DFT (r2SCAN) run on MgPt₂ (C2/m) finished: N_5d(E_F) of Pt in states/(eV·Pt atom) = 0.60
r²SCAN+U run on Rb₂UI₄Br₂ (C2/m) finished: magnetic moment = 0.00 μB/atom
DFT (r2SCAN) run on YPdSn (P-62m) finished: ratio of absorption cross-section to particle volume for a small sphere suspended in water at wavelengths of 400 to 700 nm = 15 μm²/μm³, ratio of absorption cross-section to particle volume for a small sphere suspended in water at wavelengths of 700 to 1350 nm = 8.4 μm²/μm³
DFT (r2SCAN) run on Rb₃NaF₄ (I4/mmm) finished: avg. Bader charge (Rb) = 0.88 e, avg. Bader charge (Na) = 0.91 e, avg. Bader charge (F) = -0.89 e
r²SCAN+rVV10 run on BaSrNi (C2/m) finished: B = 12.5 GPa
DFT (r2SCAN) run on Sr₃Au₃Al (C2/m) finished: N_4d(E_F) of Sr in states/(eV·Sr atom) = 0.64, N_5d(E_F) of Au in states/(eV·Au atom) = 0.067, N_3p(E_F) of Al in states/(eV·Al atom) = 0.97
r²SCAN+rVV10 run on In2(SO4)3·5H2O (P-1) finished: incompressibility = 33 GPa
DFT (r2SCAN) run on Ti2NiRhSb2 (R3m), 121Sb Mössbauer spectrum finished: average Mössbauer isomer shift (IS) referenced to InSb = 2.70 mm/s
DFT (r2SCAN) run on Pr₆Fe₁₃Tl (I4/mcm) (remark: 4f levels left out) finished: D(E_F) with spin-orbit interaction = 0.81 per eV per atom
DFT (r2SCAN) run on Ca₂Au₃P (Pmm2) finished: avg. Bader charge (Ca) = 1.49 e, avg. Bader charge (Au) = -0.77 e, avg. Bader charge (P) = -0.67 e
r²SCAN+rVV10 run on C₆H₁₅Cl₃N₃P₃ (P-1) finished: distance to the convex hull = 174 meV per atom, atomisation energy per atom = 3.96 eV atom⁻¹, calculated density = 1.63 g/cm³
DFT (r2SCAN) run on ScCu₂Si₂ (I4/mmm) finished: number of 3d electrons per scandium atom in filled states = 2.0, occupied Sc 3d band center relative to the Fermi level = -2.37 eV, number of 3d electrons per copper atom in filled states = 9.7, occupied Cu 3d band center relative to the Fermi level = -4.11 eV, number of 3p electrons per silicon atom in filled states = 3.4, occupied Si 3p band center relative to the Fermi level = -3.98 eV
DFT (r2SCAN) run on La₂Ni₂Ag (P4/mbm) finished: interband ε_2 at 3 eV = 9.3, interband ε_2 at 5 eV = 5.7
r²SCAN+U+rVV10 run on RbSrMnCl₅ (C2/c) finished: opposite-spin valence band edge below the VBM = 0.70 eV, opposite-spin conduction band edge above the CBM = 0.26 eV
r²SCAN+rVV10 run on Ba₆Rh₂PBr₃ (C2/m) finished: electron effective mass m_e* at 10° to [101] = 0.76 mₑ, electron effective mass along the b axis = 2.2 mₑ, electron effective mass m_e* at 13° to [10−1] = 2.5 mₑ
r²SCAN+U run on BaCo(PO4)2 (C2/m) finished: average cobalt spin moment with its induced spin polarisation included = 1 Bohr magnetons